DFT results

crystal & space group & case & measured & theory & result \\
\hline
W3Mo2 & Fmmm & - & - & PET-MAD-S 1.6 (machine-learned potential) & formation energy 0.00 eV atom⁻¹ \\
(112̄0) WZ gallium arsenide surface & - & film thickness 10.0 Å & GaAs (F-43m): surface energy = 0.76 J/m² ((110) face, fracture surface energy) & Tersoff (force field) & surface formation energy 0.92 J m⁻² \\
(010) PbSi₂Ge₃ surface & Imm2 & film thickness 18.3 Å & - & PBE & N(E) within ~0.2 eV of EF 0.170 states/eV per atom \\
Mo2AsP & Pmn21 & (100) surface, 8.2 Å film & - & PBEsol & calculated band gap 0.00 eV \\